When the (010) face of orthorhombic SrMgSn intermetallic in Pnma (7.3 Å slab) is calculated with r2SCAN, the average nearest-neighbor distance is 3.060 Å, the extent of the slab's atomic coordinates along the surface normal is 5.211 Å and the closest atom–atom distance is 2.880 Å.

When the (110) surface of RbIn4I5 in I4/m (7.7 Å film) is calculated with HSE06, the average nearest-neighbor distance is 3.255 Å, the extent of the slab's atomic coordinates along the surface normal is 6.183 Å and the closest atom–atom distance is 3.192 Å.

We ran r2SCAN on the (110) face of orthorhombic titanium gallium oxide (Ti3GaO) in Cmcm (11.8 Å slab) and found that its average nearest-neighbor distance is 2.163 Å, its extent of the slab's atomic coordinates along the surface normal is 10.70 Å and its closest atom–atom distance is 1.949 Å.

We ran r2SCAN on the (110) surface of Ir3Se2Te4 in C2/m (11.6 Å film) and found that its average nearest-neighbor distance is 2.515 Å, its extent of the slab's atomic coordinates along the surface normal is 11.22 Å and its closest atom–atom distance is 2.329 Å.